Calculated properties

crystal & space group & case & functional & remark & result \\
\hline
MnNiAl & P63/mmc & - & DFT (LDA) & - & DOS near E$_{F}$ (about ±0.2 eV) 0.696 states/eV per atom; spin polarisation of the electronic states near the Fermi level -38.74 %; maximum spin magnetic moment on a single atom 2.937 Bohr magnetons \\
AgAlNi & I4mm & (1 1 0) face, t$_{film}$ = 8.5 Å & DFT-PBE & - & DOS near E$_{F}$ (about ±0.2 eV) 0.455 states/eV per atom \\
CoCu$_{2}$Ti & Pmmm & (1 1 0) face, t$_{film}$ = 8.7 Å & revPBE & doubtful & DOS near E$_{F}$ (about ±0.2 eV) 0.881 states/eV per atom; maximum spin magnetic moment on a single atom 0.967 Bohr magnetons \\
rutile O$_{2}$V & - & (1 0 0) face, t$_{film}$ = 9.2 Å & vdW-DF-cx & - & DOS near E$_{F}$ (about ±0.2 eV) 0.408 states/eV per atom; spin polarisation of the electronic states near the Fermi level 95.58 %; maximum spin magnetic moment on a single atom 1.349 Bohr magnetons \\